Simulation summary

Q: What does r²SCAN+rVV10 give for Be2ZnSe3 (No. 9)?
A: The net magnetic moment is 0.0 μB per atom.

Task: estimate the DFT (r2SCAN) result for Cu3Au-type InMg3.
Answer: calculated band gap 0.0 eV
As measured, it has a band gap of 0 eV (AuCu3 type, a metal, no gap).

Q: What does the study of a defect in DD-RSH-CAM (with r²SCAN's lattice and size correction) give for a chromium atom occupying a titanium lattice site in Ti5BaO11 (No. 14)?
A: The defect's donor level by DD-RSH-CAM, below the conduction-band bottom is 4.16 eV, the defect's acceptor level by DD-RSH-CAM, above the valence-band top is 1.99 eV and the defect's deepest level by DD-RSH-CAM, from the nearer band edge is 1.99 eV.

Task: estimate the DFT (r2SCAN) result for BaGe4O9(20-21) (No. 150).
Answer: surface energy 1.2 J/m²

Task: estimate the DFT (r2SCAN) result for NiY2S (No. 63).
Answer: elongation of the equilibrium shape 1.03, flatness of the equilibrium shape 1.421, share of the equilibrium shape on its main form of face 53 %, mean surface energy of the equilibrium shape 0.90 J/m², formation energy of a 5 nm particle -1.157 eV per atom and sphericity of the equilibrium shape 0.84

Q: What does r²SCAN+rVV10 give for Ag2ZnSnTe2Se2 (C2)?
A: The net magnetic moment is 0.0 μB per atom.

Task: estimate the r²SCAN+rVV10 result for Cd4ZnTe5 (I-4m2).
Answer: volume 33 Å³ per atom

Task: estimate the DFT (r2SCAN) result for In3Ag2Sr3(1 3 1) (No. 63) (remark: perhaps lowered by a distortion).
Answer: surface energy 0.6 J/m²

Task: estimate the r²SCAN+rVV10 result for the (100) surface of AgIn5O8 (F-43m).
Answer: work function 4.7 eV

Q: What does DFT (r2SCAN) give for orthorhombic SnTi3?
A: The elongation of the equilibrium shape is 1.12, the flatness of the equilibrium shape is 1.019, the share of the equilibrium shape on its main form of face is 28 %, the mean surface energy of the equilibrium shape is 1.60 J/m², the formation energy of a 5 nm particle is -0.107 eV per atom and the sphericity of the equilibrium shape is 0.94.

Q: What does DD-r²SCANH with spin-orbit coupling give for Ba4B11O20F (No. 36)?
A: The calculated band gap is 8.8 eV.

Q: What does DFT (r2SCAN) give for antiperovskite InTm3N (remark: 4f moments left out)?
A: The net magnetic moment is 0.0 μB per atom.